Computed values

When ScCu<sub>6</sub>Al<sub>6</sub> (Immm, no. 71) is calculated with r²SCAN, the Bader partial charge averaged over Sc sites is 1.48 e, the Bader partial charge averaged over Cu sites is -1.19 e and the Bader partial charge averaged over Al sites is 0.94 e. We ran r2SCAN+U on RbKPuO<sub>4</sub> (Cmcm, no. 63) and found that its site-projected magnetic moment of Pu is 1.86 Bohr magnetons. We ran r2SCAN+rVV10 on K<sub>2</sub>LiCrSe<sub>4</sub> (Fddd, no. 70) and found that its formation energy from the elements is -1.02 eV atom⁻¹. When Sr<sub>3</sub>Mg<sub>7</sub>Ag<sub>2</sub> (R-3m, no. 166) is calculated with r²SCAN, the density of electronic states at ε<sub>F</sub> is 0.65 per eV per atom. We ran r²SCAN on Sc<sub>4</sub>FePd (C2/c, no. 15) and found that its nearest-neighbour Sc–Fe distance is 2.61 angstrom and its nearest-neighbour Sc–Pd distance is 2.82 angstrom. We ran r²SCAN on YSc<sub>2</sub>Zr<sub>3</sub>N<sub>6</sub> (C2/m, no. 12) and found that its N_4d(E<sub>F</sub>) of Y in states/(eV·Y atom) is 0.27, its N_3d(E<sub>F</sub>) of Sc in states/(eV·Sc atom) is 0.29, its N_4d(E<sub>F</sub>) of Zr in states/(eV·Zr atom) is 0.49 and its N_2p(E<sub>F</sub>) of N in states/(eV·N atom) is 0.087. We ran r²SCAN on Ti2TaW6 (C2/m) and found that its Bader partial charge averaged over Ti sites is 1.22 e, its Bader partial charge averaged over Ta sites is 0.47 e and its Bader partial charge averaged over W sites is -0.49 e. We ran r²SCAN on LaAu5Ge2 (Immm) and found that its product of resistivity and electron mean free path along the least favourable axis is 20.0 ×10⁻¹⁶ Ω m². We ran r²SCAN on TlCuGaF<sub>6</sub> (C2, no. 5) and found that its calculated bandgap is 1.34 eV. When ScIrCuSi<sub>2</sub> (I-4m2, no. 119) is calculated with r²SCAN, the Fermi-level density of states g(E<sub>F</sub>) in the presence of SOC is 0.57 per eV per atom and the cohesive energy with SOC is 5.44 eV atom⁻¹. When HgIn<sub>6</sub>Te<sub>4</sub> (P-1, no. 2) is calculated with r2SCAN+rVV10, the bulk modulus K is 36 GPa. When BaMnMoO<sub>6</sub> (P312, no. 149) is calculated with r2SCAN+U, the bulk modulus K is 101 GPa. When SrTaON2 (C2/m) is calculated with r²SCAN, the elastic stiffness C44 is 45.5 GPa, the elastic stiffness C55 is 38.1 GPa, the elastic stiffness C66 is 64.1 GPa, the elastic stiffness C15 is 9.2 GPa, the elastic stiffness C25 is -4.3 GPa and the elastic stiffness C35 is -1.4 GPa. When Tl<sub>5</sub>Se<sub>2</sub>I (I4/mcm, no. 140) is calculated with HSE06, the calculated smallest valence-to-conduction band separation at the same k-point is 1.03 eV, the calculated energy gap including spin-orbit interaction is 0.85 eV and the calculated smallest direct gap including spin–orbit coupling (SOC) is 0.85 eV. When Ca<sub>2</sub>NiGe<sub>3</sub> (Fmmm, no. 69) is calculated with r²SCAN, the bulk modulus K is 66 GPa. We ran HSE06 on HfSnS3 (Pnma) and found that its calculated bandgap is 1.67 eV.